Calculated properties

Within optB88-vdW//rev-vdW-DF2, Rh(211): cyclo[CH(O)CHCHCHCH]* → cyclo[CCH(O)CHCHCH]* + H* (remark: the same calculation in rev-vdW-DF2 missed its lab check) is found to have an activation barrier from the adsorbed reactant of 0.79 eV. the reaction O2* → 2 O* on Si-terminated tetragonal MoSi2(112) precovered with 7.3 O per nm² (1.24 nm² cell) was studied in r2SCAN+rVV10//rev-vdW-DF2 (remark: the same calculation in rev-vdW-DF2 missed its lab check on clean surfaces' barriers; the surface itself rearranges; the layer rearranges into a lower form than its reference; an adsorbed state may be short-lived; it may split as it lands; the layer has a lower arrangement that the search missed; counts from the reactant's rearranged layer; the top may be too high, as its layer is in a higher form than the reactant's; may include a further rebuilding of the surface), where its activation barrier from the adsorbed reactant equals 0.67 eV. Within r2SCAN+rVV10//rev-vdW-DF2, the reaction Ir(acac)(CO)2* → Ir(CH3C(O)CC(CH3)O)(CO)2* + H* on Ir(111) precovered with 5.0 O per nm² (1.61 nm² cell, acac: acetylacetonate) (remark: the same calculation in rev-vdW-DF2 missed its lab check on clean surfaces' barriers) is found to have an activation barrier from the adsorbed reactant of 1.27 eV, a reverse activation barrier from the separately adsorbed products of 1.54 eV and an energy of the transition state relative to the gas-phase reactant of -1.84 eV. SiClOC(CH3)(CHC(CH3)(O))(a) fragmentation to acac(a) + SiCl(a) on (011)-oriented PtSi with a terminating layer of Si (axes chosen so that b < a < c) (acac: acetylacetonate) was studied in rev-vdW-DF2 (remark: this method missed its lab check; the barrier may be too low, as DFT didn't follow the whole path), where its activation barrier from the adsorbed reactant equals 1.69 eV. CH3CH2CH2CH3* → CH3CH2CH2CH2* + H* on C49 TiSi2(021) (Si-terminated, a < c < b setting) was studied in RPBE//rev-vdW-DF2 (remark: the reactant is unbound in this method, so this means little), where its activation barrier from the adsorbed reactant equals 1.96 eV. Within rev-vdW-DF2, NCCN* → 2 CN* on Ru(0001) (remark: this method missed its lab check) is found to have an activation barrier from the adsorbed reactant of 0.45 eV. the reaction Ni(tmeda)Cl* → NiCl* + tmeda* on Ni-terminated δ-Ni2Si(100) (axes b < a < c) (tmeda: tetramethylethylenediamine) was studied in RPBE//rev-vdW-DF2 (remark: the barrier may be far too high, as the path may not begin at the reactant's lowest pose), where its activation barrier from the adsorbed reactant equals 0.37 eV. Within r2SCAN+rVV10//rev-vdW-DF2, the ring-to-chain isomerization of adsorbed C6 on Si-terminated TaSi2(10-12) (chain-C6: a chain of bare carbon atoms, ring-C6: a ring of bare carbon atoms) (remark: the same calculation in rev-vdW-DF2 missed its lab check; the surface itself rearranges) is found to have an activation barrier from the adsorbed reactant of 0.62 eV.